According to HSE06, Lu2Ge2O7 (C2/m) has an electronic contribution to the dielectric constant of 3.17, a RI of 1.78, a linear birefringence of 0.037, a sub-bandgap reflectance of 0.079 and an electronic polarizability of 15.0 Å³ per formula unit. At the r²SCAN level, Rb2Ni3S4 (Fmmm) shows an electronic contribution to the dielectric constant of 6.18, an ionic dielectric constant of 2.62, a RI of 2.49, a linear birefringence of 0.661, a sub-bandgap reflectance of 0.182 and an electronic polarizability of 30.4 Å³ per formula unit. At the r²SCAN level, 1:2 ordered perovskite Ba3CaNb2O9 shows an electronic contribution to the dielectric constant of 4.41, an ionic dielectric constant of 75.8, a RI of 2.10, a linear birefringence of 0.045, a sub-bandgap reflectance of 0.126 and an electronic polarizability of 28.1 Å³ per formula unit. At the r2SCAN and r2SCAN+rVV10 level, BiSF (Pnma) shows an electronic contribution to the dielectric constant of 8.06, an ionic dielectric constant of 96.6, a RI of 2.84, a linear birefringence of 0.201, a sub-bandgap reflectance of 0.229 and an electronic polarizability of 9.38 Å³ per formula unit. According to HSE06, (ClO2)GeF5 (C2221) has an electronic contribution to the dielectric constant of 2.27, a RI of 1.51, a linear birefringence of 0.106, a sub-bandgap reflectance of 0.041 and an electronic polarizability of 8.42 Å³ per formula unit. According to HSE06, CaP2S6 (C2/c) has an electronic contribution to the dielectric constant of 4.76, a RI of 2.18, a linear birefringence of 0.152, a sub-bandgap reflectance of 0.138 and an electronic polarizability of 28.5 Å³ per formula unit. At the HSE06 level, RuAsTe (P2_1/c) shows an electronic contribution to the dielectric constant of 16.0, a RI of 3.99, a linear birefringence of 0.332, a sub-bandgap reflectance of 0.359 and an electronic polarizability of 11.9 Å³ per formula unit. According to HSE06, ReTe2 (P-1) has an electronic contribution to the dielectric constant of 13.0, a RI of 3.61, a linear birefringence of 1.221, a sub-bandgap reflectance of 0.321 and an electronic polarizability of 14.9 Å³ per formula unit. According to HSE06, TmBi2O4Cl (P4/mmm) has an electronic contribution to the dielectric constant of 4.83, a RI of 2.20, a linear birefringence of 0.137, a sub-bandgap reflectance of 0.140 and an electronic polarizability of 17.6 Å³ per formula unit. At the HSE06 level, Y2O2Te (I4/mmm) shows an electronic contribution to the dielectric constant of 6.11, a RI of 2.47, a linear birefringence of 0.306, a sub-bandgap reflectance of 0.180 and an electronic polarizability of 14.4 Å³ per formula unit. At the HSE06 level, BiGa2O2(AsO4) (C2/c) shows an electronic contribution to the dielectric constant of 3.99, a RI of 2.00, a linear birefringence of 0.164, a sub-bandgap reflectance of 0.111 and an electronic polarizability of 16.7 Å³ per formula unit. According to r2SCAN+U and HSE06, TaVF6 (R-3m) (remark: has imaginary modes) has an electronic contribution to the dielectric constant of 2.28, a RI of 1.51, a linear birefringence of 0.008, a sub-bandgap reflectance of 0.041, an electronic polarizability of 9.39 Å³ per formula unit and a wavenumber of the highest-lying longitudinal polar phonon of 657 cm⁻¹. At the r²SCAN level, SrCaTi2O6 (Cmcm) (remark: has imaginary modes) shows an electronic contribution to the dielectric constant of 5.66, a RI of 2.38, a linear birefringence of 0.031, a sub-bandgap reflectance of 0.167, an electronic polarizability of 16.8 Å³ per formula unit and a wavenumber of the highest-lying longitudinal polar phonon of 787 cm⁻¹. At the HSE06 level, Bi2SeS2 (Immm) shows an electronic contribution to the dielectric constant of 14.0, a RI of 3.74, a linear birefringence of 0.530, a sub-bandgap reflectance of 0.334 and an electronic polarizability of 28.6 Å³ per formula unit. According to HSE06, CaCrF6 (R-3) has an electronic contribution to the dielectric constant of 2.25, a RI of 1.50, a linear birefringence of 0.010, a sub-bandgap reflectance of 0.040 and an electronic polarizability of 8.04 Å³ per formula unit. At the HSE06 level, Al2VO(BO3)2 (R32) shows an electronic contribution to the dielectric constant of 2.57, a RI of 1.60, a linear birefringence of 0.105, a sub-bandgap reflectance of 0.054 and an electronic polarizability of 11.8 Å³ per formula unit.